Calculated properties

(110) tetragonal CoCu₈ surface [I4/mmm], 10.6 Å film by r2SCAN meta-GGA -> magnetization M 0.20 μB per atom